Simulation summary

Within PBEsol, ordered W0.25Mo0.75 (space group P4/mmm) is found to have a resistivity from phonons at 300 K (in the basal plane) of 6.031 μΩ cm, a resistivity from phonons at 300 K (along c) of 6.484 μΩ cm, an electron-phonon coupling constant λ of 0.383 and an electrons' mean free path at 300 K of 12.39 nm.
In experiments on unstrained SiO2 (α-quartz, P3121), a = 4.9, c = 5.397 Å (single crystal). In experiments on unstrained SiO2 (β-quartz (low-temperature form, trigonal), P3121), the density is 2.65 g/cm³ (293 K). α-quartz silicon dioxide (space group P3121) (biaxially strained by +0.5% in the (0001) plane) was studied in PBEsol, where its lattice constant a equals 4.983 Å, its lattice constant c equals 5.448 Å, its density equals 2.555 g/cm³, its mean distance to the nearest neighbour equals 1.621 Å, its shortest distance from O to its first shell of neighbours equals 1.621 Å and its longest distance from O to its first shell of neighbours equals 1.624 Å.
GaAlN2 (space group P3m1) (-1% biaxial strain in the (11-20) plane) was studied in r²SCAN, where its hole mass (harmonic mean over directions) equals 0.697 m_e, its energy relative to the unstrained cell equals 3.079 meV/atom and its mean in-plane stress, positive in tension equals -4.325 GPa.
BaAlSi (space group P-6m2) (on the lattice of BaAlGe) was studied in PBEsol, where its elastic Debye temperature equals 336.7 K.